DFT results

With OFR2, we obtain for triclinic Cd5RuTe6 in P1 (close pair) (remark: doubtful: it includes the strain energy of another functional's geometry) an energy of the pair relative to the two isolated defects of -1.438 eV.
Calculations on an iridium-for-gold substitution in A15 Ta3Au in Pm-3n (1 in 8) with r²SCAN+SOC yield an electronic density of states near the Fermi level (within about 0.4 eV) of 0.964 states/eV per atom.
Calculations on Bi substituting for Sb (site 1 of 2) in Sr8Sb5Te in I-4 (1 in 10) with hybrid DFT (HSE06) yield a substitution energy of 0.3 eV.
Calculations on a neutral gold monovacancy in hexagonal BaSrAu4 in P6/mmm (24-atom cell) with DFT (r2SCAN) yield a mean outward relaxation of the nearest neighbours around the defect of -0.097 Å and a greatest distance moved by any host atom of 0.100 Å.